compound & case & theory & remark & mean out-of-plane polar cation-anion offset in the bulk [Å] \\
\hline
slab of hexagonal wurtzite Zn0.67Mg0.33O(0001) in contact on both sides with the Mo-terminated surface of short-circuited MoN(0001) electrodes & 8 cation layers, ordered alloy with the minority cation in zigzag chains, NiAs-structure MoN electrodes strained to the film's in-plane lattice, single domain & r2SCAN+rVV10 & not checked against measurements & 0.61 \\